Computed values

## BeYCsTe3 [Cmcm]
r²SCAN+rVV10 results
distance to the next valence band: 0.09 eV

## Y3Pd8In [R3m]
r2SCAN results
electrons per atom (filled shells, Y 4d): 1.9
band centre from the Fermi level (filled shells, Y 4d): -2.75 eV
electrons per atom (filled shells, Pd 4d): 9.3
band centre from the Fermi level (filled shells, Pd 4d): -3.08 eV
electrons per atom (filled shells, In 5s): 1.3
band centre from the Fermi level (filled shells, In 5s): -5.66 eV

## TiMn3CaSr3O12 [Pma2]
r²SCAN+U results
field gradient Vzz (Ca): -1.38 ×10²¹ V/m²
field gradient's asymmetry (Ca): 0.05
quadrupole coupling size (Ca): 1.37 MHz
highest NQR line (Ca): 0.293 MHz
field gradient Vzz (Ti): -3.49 ×10²¹ V/m²
field gradient's asymmetry (Ti): 0.13

## CaMgGe [P4/nmm]
r2SCAN results
calculated least direct gap slope with log volume: 0.73 eV
hydrostatic bulk modulus: 50.0 GPa